DFT results

* V3W5 (P4/mmm), (110) surface, 4.4 Å film: DFT-HSE06 calculated band gap 0.00 eV